According to LDA, hexagonal YPdAl (P$\bar{6}$2m) has a near-Fermi-level density of states (DOS, window half-width ≈ 0.2 eV) of 0.703 states/eV per atom.